r2SCAN meta-GGA predicts that Ba3Pb2SnS6 [C2] has a volume per atom of 30 A^3/atom.
evGW@r²SCAN predicts that monoclinic InGa3Se4Te2 [#8] has a theoretical direct gap Eg,dir of 2.006 eV.
r2SCAN meta-GGA gives cubic ScMoFe4 [#216] (remark: doubtful) a magnetic moment per atom of 1.4 μ_B/atom.
GGA-PBEsol predicts that orthorhombic Ga3PAs2 [#36] has a theoretical direct gap Eg,dir of 0.846 eV.
SevenNet-l3i5 (machine-learned potential) gives rhombohedral LaPtAuIn [#160] a single-crystal elastic constant C44 of 22.30 GPa, a Poisson's ratio (Hill) of 0.367, a longitudinal sound velocity vl (polycrystalline) of 2.981 km s⁻¹, a vt (polycrystal) of 1.366 km s⁻¹ and a θD^el of 159.6 K.
SevenNet-l3i5 (machine-learned potential) predicts that hexagonal YCu2Zn3 [#191] has an enthalpy of formation of -0.3 eV per atom.
r2SCAN meta-GGA gives orthorhombic Ca3ZnO4 [#65] an average ε∞ of 3.869 and a directionally averaged long-wavelength refractive index of 1.967.
SevenNet-0 (machine-learned potential) gives trigonal LaAgCdSb2 [#156] (+4.5% shear strain between [11-20] and [1-100]) a strain energy per atom of 2.818 meV atom⁻¹ and a shear stress of 0.685 GPa.
r2SCAN meta-GGA gives orthorhombic Ti2TaMo3 [#65] a volume per atom of 16 A^3/atom.
GGA-PBEsol predicts that orthorhombic Cd3Cu [#25] has a lowest Γ-point phonon frequency excluding acoustic modes (imaginary reported as negative) of 58.16 cm⁻¹.
TM predicts that rhombohedral Mg4ZnS3Se2 [#160] has an electron effective mass of 0.21 m_e.
SG4 gives trigonal KIrTe2 [#164] a theoretical band gap of 0.8 eV.